Simulation summary

B2N3Sc [#12]
functional: rev-vdW-DF2
remark: doubtful: the cells may differ in a second way, such as a distortion that only some of them made, so their differences needn't come from the stated change
me*: 1.09 m_0

HfS4Sn [#164]
functional: DFT-PBE
me*: 0.45 m_0

SSe3SnZr [#156], +2.4% isotropic strain within the (0001) plane
functional: DFT-PBEsol
me*: 0.44 m_0

NbO5Ta [#26], uniaxially strained by -4.5% along [100], zero transverse strain
functional: DFT-r2SCAN
me*: 0.61 m_0

Ga3InS2Se2 [#156]
functional: PBE+D4
me*: 0.13 m_0

MgO6Y2Zr [#14], in the Y2CdZrO6 lattice
functional: DFT-PBE
me*: 1.20 m_0

AlGa4Sb5 [#82]
functional: DFT-PBEsol
remark: doubtful: the gap is so narrow that the bands may be inverted
me*: 0.02 m_0

AlCu2InO4 [#164]
functional: DFT-PBE
me*: 0.51 m_0

ZrTi2GeO8 [P2]
functional: DFT (LDA)
me*: 0.91 m_0

AlGa7N8 [#8], uniaxially strained by -1.5% along [010], zero transverse strain
functional: DFT (LDA)
me*: 0.19 m_0

Sr2HfZrO6 [I4/m]
functional: WC
me*: 0.66 m_0

O3SiZn [#12]
functional: DFT (LDA)
me*: 0.35 m_0

GaInN2 [#8]
functional: DFT-r2SCAN
me*: 0.09 m_0

AlNbO4 [#115], pressure: 6 GPa
functional: mBJ
remark: doubtful
me*: 0.93 m_0

Ba4KOP3 [#140]
functional: revPBE+D3(BJ)
me*: 0.79 m_0

BaBr6Cs4 [#167], +3.6% [11-20] uniaxial strain
functional: DFT-PBE
me*: 0.39 m_0